1. Ba8NiAgAu2 (P2/m): r²SCAN plasma frequency 2.04 eV, rms Fermi velocity 3.07 ×10⁵ m/s, resistivity times mean free path 39.9 ×10⁻¹⁶ Ω m², lowest plasma frequency 1.80 eV, highest plasma frequency 2.20 eV, resistivity times mean free path along best axis 33.6 ×10⁻¹⁶ Ω m²
2. Ca2MgAu3Ga4 (P-4m2, tetragonal): r²SCAN plasma frequency 5.92 eV, rms Fermi velocity 7.89 ×10⁵ m/s, resistivity times mean free path 11.3 ×10⁻¹⁶ Ω m², lowest plasma frequency 5.36 eV, highest plasma frequency 6.18 eV, resistivity times mean free path along best axis 10.1 ×10⁻¹⁶ Ω m²
3. Ta4Mo3Cr (P4/mmm, tetragonal): r²SCAN plasma frequency 6.45 eV, rms Fermi velocity 5.96 ×10⁵ m/s, resistivity times mean free path 7.74 ×10⁻¹⁶ Ω m², lowest plasma frequency 5.14 eV, highest plasma frequency 7.02 eV, resistivity times mean free path along best axis 6.53 ×10⁻¹⁶ Ω m²
4. TaRe3Be8 (P3m1): r²SCAN plasma frequency 4.21 eV, rms Fermi velocity 5.58 ×10⁵ m/s, resistivity times mean free path 16.3 ×10⁻¹⁶ Ω m², lowest plasma frequency 3.88 eV, highest plasma frequency 4.79 eV, resistivity times mean free path along best axis 12.8 ×10⁻¹⁶ Ω m²